orthorhombic Bi2Ge2S5 (space group Pnma, No. 62) by r²SCAN+rVV10 => density 5.81 g/cm³, energy above competing phases 54 meV/atom, cohesive energy 3.51 eV/atom
BaCuNbS4 (space group I-4) by r2SCAN => density 4.09 g/cm³, energy above competing phases -3 meV/atom, cohesive energy 4.83 eV/atom